{"formula": "ordered Zr2.5Ti0.5GaC", "sg": "Amm2, orthorhombic", "xc": "r2SCAN meta-GGA", "mean interatomic distance between zirconium and its 2 nearest neighbouring atoms [angstrom]": 2.301}